First-principles data

Formula & Symmetry & Case & Functional & Result \\
\hline
CsCl-type CaHg & Pm-3m & - & rSCAN & density of states N(E) averaged over approximately E$_{F}$ ± 0.2 eV 0.543 states/eV per atom; mean carrier speed at the Fermi energy 8.444 10⁵ m/s \\
AlPt & Pm$\bar{3}$m & on the lattice of ScPt & DFT-PBE & density of states N(E) averaged over approximately E$_{F}$ ± 0.2 eV 0.407 states/eV per atom \\
NiCu$_{3}$ & P$\bar{6}$m2 & - & RPBE & density of states N(E) averaged over approximately E$_{F}$ ± 0.2 eV 0.555 states/eV per atom; mean carrier speed at the Fermi energy 5.150 10⁵ m/s \\
MoRu$_{2}$ & I4/mmm & - & DFT-PBE & density of states N(E) averaged over approximately E$_{F}$ ± 0.2 eV 1.330 states/eV per atom; mean carrier speed at the Fermi energy 4.243 10⁵ m/s \\
YC$_{2}$ & P6/mmm & - & r2SCAN+SOC & density of states N(E) averaged over approximately E$_{F}$ ± 0.2 eV 0.424 states/eV per atom; mean carrier speed at the Fermi energy 6.280 10⁵ m/s; isotropically averaged Drude plasma energy 7.841 eV; intraband plasma energy for polarisation parallel to the basal plane 8.197 eV; intraband plasma frequency ω$_{p}$ (E ∥ c) 7.076 eV; product of resistivity and electron mean free path, averaged over directions 6.313 10⁻¹⁶ Ω m² \\
V$_{3}$Co & Pm$\bar{3}$n & on the lattice of V3Ir & DFT-PBEsol & density of states N(E) averaged over approximately E$_{F}$ ± 0.2 eV 0.844 states/eV per atom; maximum spin magnetic moment on a single atom 0.000 Bohr magnetons \\
anti-CdI2-type Ti$_{2}$O & - & - & DFT-r2SCAN & density of states N(E) averaged over approximately E$_{F}$ ± 0.2 eV 0.327 states/eV per atom; mean carrier speed at the Fermi energy 4.141 10⁵ m/s; isotropically averaged Drude plasma energy 3.798 eV; intraband plasma energy for polarisation parallel to the basal plane 3.193 eV; intraband plasma frequency ω$_{p}$ (E ∥ c) 4.783 eV; product of resistivity and electron mean free path, averaged over directions 16.24 10⁻¹⁶ Ω m² \\
TaHfCN & P4/mmm & - & DFT-PBEsol & density of states N(E) averaged over approximately E$_{F}$ ± 0.2 eV 0.313 states/eV per atom; mean carrier speed at the Fermi energy 9.101 10⁵ m/s; isotropically averaged Drude plasma energy 7.996 eV; intraband plasma energy for polarisation parallel to the basal plane 7.945 eV; intraband plasma frequency ω$_{p}$ (E ∥ c) 8.098 eV; product of resistivity and electron mean free path, averaged over directions 7.302 10⁻¹⁶ Ω m² \\